DFT results

crystal & space group & theory & valence band maximum below the vacuum level [eV] \\
\hline
BaCu$_2$Ge(101) slab & Pmmn & r2SCAN meta-GGA & 3.18 \\